Computed values

Mo1 Ru6 W1 (P$\bar{6}$m2), -4.5% biaxial strain in the (11-20) plane; MACE-MPA-0 (machine-learned potential); volume per atom 14 Å³ per atom